{"formula": "PbP", "sg": "R3m", "xc": "v2-sregTM", "D(E) averaged from about 0.2 eV below to about 0.2 eV above EF [states/eV per atom]": 0.212, "mean carrier speed at the Fermi energy [10⁵ m/s]": 5.561}
{"formula": "HfGeO4", "sg": "Cmmm", "case": "+2% biaxial strain in the (001) plane", "xc": "DD-r²SCANH", "calculated VBM–CBM gap [eV]": 4.1}
{"formula": "CuAg2SiSSe3", "sg": "Cm, no. 8", "xc": "BEEF-vdW", "calculated VBM–CBM gap [eV]": 0.0}
{"formula": "Cu2NiSiO4", "sg": "P2/m", "xc": "HLE17", "net magnetization [Bohr magnetons per atom]": 0.2}
{"formula": "GaRb3F6", "sg": "P-1, no. 2", "xc": "r2SCAN", "average ε∞": 2.046, "orientationally averaged refractive index in the long-wavelength limit": 1.430}
{"formula": "SnCdAg2S4", "sg": "I-42m, no. 121", "case": "in the unit cell of Ag2ZnSnS4", "xc": "HSE06", "calculated direct band gap [eV]": 1.427}
{"formula": "Hg3Mg4S6Se", "sg": "R3m, no. 160", "case": "external pressure of 1 GPa", "xc": "PBEsol", "calculated VBM–CBM gap [eV]": 0.2}
{"formula": "Nb2ScLuO8", "sg": "Cm, no. 8", "case": "in the unit cell of LuAlNb2O8", "xc": "PBEsol", "remark": "without LO-TO splitting", "maximum zone-center phonon frequency (no LO-TO splitting) [cm^-1]": 920}